DFT results

| formula | symmetry | theory | result |
|---|---|---|---|
| tetragonal LiCa2PO | P4/mmm | PBEsol | volume 17 Å^3/atom |
| Pb5SnS5Te | P3m1 | HSE06 | E_form -0.5 eV/atom |